Calculated properties

* rocksalt MgO, nearest-neighbor Ga$_{Mg}$–Ga$_{Mg}$ pair, charge 0: r²SCAN (remark: such values missed their lab check, which had only other elements) initial-state chemical shift of the Mg 2p binding energy with respect to the defect-free host, averaged over 3 atoms located 3.9 Å from the center of the defect 0.02 eV, initial-state ΔBE(Mg 2p) vs. defect-free crystal (single atom at r = 4.4 Å from defect center) 0.02 eV, initial-state chemical shift of the Mg 2p binding energy with respect to the defect-free host, averaged over 2 atoms located 4.5 Å from the center of the defect -0.33 eV